Calculated properties

When B incorporated interstitially just under the mixed Ni–Si termination of NiSi(010) (axes b < a < c, 1.7 B atoms/nm², most stable site 2.15 to 4.3 Å deep) is calculated with rev-vdW-DF2, the largest displacement of a host atom is 0.30 Å and the strain energy of the host lattice is 0.70 eV.
When an O atom (bonded to 1 In and 3 Zn; 2.72 Å from the defect) at interstitial H (charge -1; as H on metal; nearest metals Zn at 1.5 Å, Zn at 1.8 Å, Zn at 1.9 Å, Zn at 2.9 Å and Zn at 3.4 Å) in amorphous multicomponent oxide with In, Ga and Zn cations in a mole ratio of 2:1:3 is calculated with DFT-r2SCAN (remark: such values missed their lab check; a learned potential made the glass; usually not the lowest form at this charge; includes a lasting rearrangement of the glass; the sign means little, as η is near 1), the quadrupole coupling C_Q of ¹⁷O is -2.10 MHz and the field-gradient asymmetry η is 0.91.
We ran DFT-HSE06 on the S–Mg complex (SO–MgHf) in monoclinic hafnium oxide (charge -1, spin 1/2, on the O site with 3 Hf at a mean 2.08 Å, about C1 symmetry, nucleus: O with 3 Hf at 2.08 to 2.14 Å, 3.0 Å from the atom with the most spin) (remark: this charge is never the stable one) and found that its isotropic ¹⁷O hyperfine coupling a is -7.67 MHz, its axial ¹⁷O hyperfine coupling b (A∥ = a + 2b) is -4.15 MHz, its quadrupole coupling eQVzz/h of ¹⁷O is 1.75 MHz, its field-gradient asymmetry η is 0.68, its net spin on the atom (in its Voronoi cell) is 0.029 electrons and its net s spin on the atom (in its PAW sphere) is 0.001 electrons.
When the reaction CH4* → CH3* + H* on Si-terminated tetragonal MoSi2(112) precovered with 6.5 CH3 per nm² (1.24 nm² cell) is calculated with r2SCAN+rVV10//rev-vdW-DF2 (remark: the same calculation in rev-vdW-DF2 missed its lab check on clean surfaces' barriers; the layer has a lower arrangement that the search missed; the surface itself rearranges; may include a further rebuilding of the surface), the energy of the transition state relative to the gas-phase reactant is 1.98 eV and the energy of the transition state less that on the clean surface, both relative to the gas is 0.71 eV.
We ran RPBE//rev-vdW-DF2 on Al(CH3CH(CH2)CH3)2(dmap) adsorbed on Al-terminated Ni2Al3(10-11) (dmap: 1-dimethylamino-2-propoxide) (remark: the same calculation in rev-vdW-DF2 missed its lab check) and found that its adsorption energy (negative if bound) is -0.10 eV and its formation energy (against Al(s), CH4(g), H2O(g), NH3(g) and H2(g)) is 10.84 eV.
We ran DFT-HSE06 on a normal Si–Si bond plus one extra O atom near the interface of SiO2 with strain-relaxed Si0.25Ge0.75(001) (0.7 Å into the Si0.25Ge0.75 from interface 2) (remark: one site in one model; not checked against measurements) and found that its binding energy (positive if bound) relative to a free O atom (charge 0 before and after) is 6.80 eV, its binding energy (positive if bound) relative to a free O atom (Fermi level at the VBM of Si0.25Ge0.75) is 6.80 eV, its binding energy (positive if bound) relative to a free O atom (Fermi level at mid-gap of Si0.25Ge0.75) is 6.80 eV and its binding energy (positive if bound) relative to a free O atom (Fermi level at the CBM of Si0.25Ge0.75) is 6.80 eV.
We ran DFT-r2SCAN on an additional F atom in a-Ir45Ta55 (mean over cells, most stable site half filled in equilibrium with ideal F2 gas) (remark: not checked against measurements; a site's energy may be too low, if the glass itself settled; a most stable site has a host atom moved to another place, and a lower one may have been missed; the search's rougher settings may have chosen the wrong site or path; a learned potential made the glass) and found that its log10 of the gas pressure in bar (25 °C) is -87.3, its log10 of the gas pressure in bar (100 °C) is -68.0 and its log10 of the gas pressure in bar (400 °C) is -33.8.
We ran r2SCAN on HSE06 geometries on Se on Si's site next to interstitial O in diamond cubic Si (Fd-3m) (charge +1, spin 1/2, about Cs symmetry, nucleus: Si with 4 Si at 2.35 to 2.37 Å, 5.82 Å from the atom with the most spin, mean of 2 alike) (remark: probably depends on the cell's size) and found that its net spin on the atom (in its Voronoi cell) is 0.007 electrons.
When the etch step (*NH)2(*O)SiF + HCl(g) → (*NH)2SiClF + *OH (HCl breaking the Si-O back bond) on a-Si2N2O with coverages of 1.7 nm⁻² for NH2, 3.4 nm⁻² for OH and 3.4 nm⁻² for NH (at the Si that starts bonded to F at 1.59, O at 1.64, N at 1.69 and N at 1.71 Å, whose 1.64 Å bond breaks, 1.18 nm² cell) is calculated with r2SCAN+rVV10 (remark: one patch of a glass that a learned potential made; one site of one small amorphous model; the surface is metastable, as it has a lower form), the highest occupied level of the slab (before the step, relative to vacuum) is -5.53 eV, the lowest unoccupied level of the slab (before the step, relative to vacuum) is -1.09 eV, the change in the cell's outward dipole (at the transition state, from the surface before the step) is -0.35 e Å and the Hirshfeld charge of the reacting O atom (at the transition state) is -0.16 e.
We ran r2SCAN+rVV10 on a Mo atom (bonded to 6 C) of intact adsorbed Mo(CO)6 on hydroxyl-terminated wurtzite ZnO(0001) with bridging OH at a surface density of 5.6 nm⁻² (coverage 0.92 per nm²) (remark: the slab has an unscreened polarization field; a bond of the surface opens) and found that its shortest bond length Mo-C is 1.98 Å, its longest bond length Mo-C is 2.24 Å and its height above the adsorbate-free surface's top heavy atom is 2.6 Å.
When the Si–Si complex (SiLa–SiLa) in hexagonal lanthanum oxide (charge 0, C1 but nearly Cs symmetry, local vibrational mode: the 2nd highest of 6, mainly a stretch of O-Si) is calculated with RPBE at r2SCAN's lattice (remark: its lab check passed, but had no case like this), the harmonic wavenumber is 797 cm-1.
When a C atom (bonded to 3 H and C; one of 3 alike) of intact adsorbed tBuNH2 on pristine rhodium (111) substrate (coverage 1.01 per nm²) is calculated with RPBE ΔSCF on r2SCAN+rVV10 geometries (remark: its lab check passed, but had no case like this), the core-level C 1s binding energy (from the Fermi level, calibrated to one measured line) is 284.57 eV.
We ran PBEsol on HSE06 geometries on the Ga–C complex (GaAl–CN) in wurtzite aluminum nitride (charge +1, spin 1, about C1 symmetry, nucleus: Al with 3 N at 1.85 to 1.89 Å and 1 C at 1.98 Å, 1.98 Å from the atom with the most spin) (remark: the isotropic part lacks core polarization) and found that its isotropic ²⁷Al hyperfine coupling a is -14.7 MHz and its axial ²⁷Al hyperfine coupling b (A∥ = a + 2b) is 2.10 MHz.
We ran optB88-vdW//rev-vdW-DF2 on the dissociation of Ir(CH2CHCH2)(CO)3* into Ir(CO)3* and CH2CHCH2* on the Ir(111) surface precovered with CH2CHCH2 at 3.1 nm⁻² (1.61 nm² cell) (remark: the same calculation in rev-vdW-DF2 missed its lab check on clean surfaces' barriers; a bond is so stretched that an adsorbate may be little more than its pieces; a ligand is bound by another atom than usual; the barrier may be far too high, as the path may not begin at the reactant's lowest pose) and found that its activation barrier from the adsorbed reactant is 0.62 eV.
When Ca and Ti co-doped wurtzite AlN (8.33% and 8.33% of cation sites, respectively) ((0001) film at -3% biaxial strain, one quasi-random Al40Ca4Ti4N48 cell, uniform polarization reversal through the layered hexagonal structure) is calculated with HSE06 on r2SCAN+rVV10 geometries (remark: not checked against measurements), the switching barrier is 607.0 meV per formula unit.
When a Zr substitutional on Al (ZrAl) in α-alumina (R-3c, no. 167) (neutral, 1 unpaired electron, 1e20 defects/cm³, averaged over directions) is calculated with r2SCAN + T-matrix and Boltzmann transport (remark: this method missed its lab check; leaves out scattering by the defect's spin or reorientation), the reduction of the lattice thermal conductivity at 300 K is 31 % and the added thermal resistivity at 300 K is 11 m K/kW.